First-principles data

According to PET-OMat-S (machine-learned potential), FeCoB2 [Pmn21, orthorhombic] has a volume per atom of 7.9 Å3/atom.
According to PW91, a (100) slab of ordered Sn0.5Si0.5O2 [P-421m, tetragonal] (8.9 Å thick layer) has a conduction band minimum below the vacuum level of 5.69 eV.
At the GGA-PBEsol level, a (010) slab of Ru3NiPt2Al6 [Cmmm, orthorhombic] (6.4 Å thick layer) shows a work function Φ of 4.88 eV.
At the GGA-PBEsol level, the (010) surface of PtPd3Ni2Si3 [Amm2] (15.8 Å film) shows an E_surf of 2.14 J/m^2.
According to GGA-PBEsol, a (010) slab of W2MoGe3Si3 [Cm, monoclinic] (7.0 Å thick layer) has a work function Φ of 4.33 eV.
According to SevenNet-l3i5 (machine-learned potential), Co2AlPb2 [P-3m1, trigonal] (remark: without LO-TO splitting) has a highest optical phonon frequency at Γ of 335 cm^-1.
According to BLYP, La2ScAlO6 [R-3, rhombohedral] (remark: doubtful) has a hole conductivity effective mass (directional harmonic mean) of 1.062 m₀.
At the GGA-PBEsol level, a (110) slab of YScInN3 [I4mm, tetragonal] (4.7 Å thick layer) (remark: doubtful: it includes the strain energy of another functional's geometry) shows an E_surf of 1.04 J/m^2.
At the GGA-PBE level, a (001) slab of CdSbS2Cl [Pnma, orthorhombic] (12.8 Å thick layer) shows an E_surf of 0.21 J/m^2.
According to r2SCAN meta-GGA, a neutral N vacancy in w-BN [P63mc] (48-atom cell) has a total magnetization of the cell of 1 Bohr magnetons.
According to GGA-PBE, oxygen on the fluorine site in rutile magnesium fluoride (+1.5% (001) epitaxial strain, dopant fraction 1/16) has a ΔE_sub of 3.87 eV.
At the GGA-PBE level, a neutral missing aluminum atom (5-fold site) in BaAl4 [Immm, orthorhombic] (in-plane strain: -3% biaxial, plane: (100), cell size: 25 atoms, μ_Ba at the Ba-rich limit) shows a ΔE_f of 0.82 eV.